First-principles data

formula & space group & theory & remark & formation energy [eV/atom] \\
\hline
tetragonal Zn$_{4}$Cu$_{4}$Hf & #139 & PET-OMat-S (machine-learned potential) & doubtful: it relaxed to a cell whose proportions differ from the given one's by over 8% & -0.08 \\
monoclinic SnGeSTe & #6 & rVV10 & - & -0.31 \\